First-principles data

Ge2 Pd8 Sb1 (space group C2/m) / DFT-r2SCAN / volume 15.7 Å³ per atom